DFT results

Formula; Symmetry; Theory; Band center of the strongest IR absorption [1/cm]; Integrated IR intensity (strongest peak) [km/mol]; Total IR intensity [km/mol]; Wavenumber of the highest-lying longitudinal polar phonon [1/cm]
ludwigite-type Ni2AlO2(BO3); -; r2SCAN+U and HSE06; 1280; 1326; 6809; 1402
Bi1 Cu2 O2 Se2 Y1; P4mm, No. 99; DFT (r2SCAN); 312; 3361; 6567; 533
Cd2 Hg1 Te3; Cmc2_1, No. 36; r2SCAN+rVV10 and r2SCAN; 125; 162; 744; 161
Cd2Sn2AsP3; C2; r2SCAN+rVV10 and r2SCAN; 280; 435; 2474; 353
VO2; Pnma; r2SCAN+U and HSE06; 541; 1053; 3117; 966
Cu1 In1 Se4 Sn1; I-4, No. 82; r2SCAN+rVV10 and r2SCAN; 203; 366; 984; 238
Y2NiTiO6; P21/c; r2SCAN+U and HSE06; 373; 1553; 10865; 716
Ni1 O6 Te1 Zn2; C2/c, No. 15; r2SCAN+U and HSE06; 425; 983; 5901; 764
F4 Na2 Pd1; P2_1/c, No. 14; DFT (r2SCAN); 493; 304; 1093; 575
Ca1 O8 Sn1 V2; C2/m, No. 12; DFT (r2SCAN); 715; 3246; 10148; 1016
La5V2O12; C2; PBEsol+U; 274; 3832; 20596; 751
O20 Sn7 Ti3; Cmmm, No. 65; DFT (r2SCAN); 381; 8389; 36126; 766
Ba3 S7 Sn2; P2_1/c, No. 14; r2SCAN+rVV10 and r2SCAN; 191; 378; 3659; 416
Ca2 O7 P2; C2/m, No. 12; DFT (r2SCAN); 1077; 1778; 8427; 1217
Ag2 Se4 W1; I-42m, No. 121; r2SCAN+rVV10 and r2SCAN; 279; 208; 308; 294
B2 Ba2 Fe1 O6; P-1, No. 2; r2SCAN+U and HSE06; 1186; 2722; 8369; 1348